Computed values

* CH3CHC(O)CHCCHCHCH on Ru(0001): RPBE//rev-vdW-DF2 (remark: the same calculation in rev-vdW-DF2 missed its lab check) formation energy (gas-phase references: CH4, H2O, H2) 9.43 eV